[r2SCAN+rVV10] sphalerite ZnTe, interstitial Ag atom (remark: the guest may have taken a host atom's site): Q_Bader(Ag), q = -1 = 0.08 e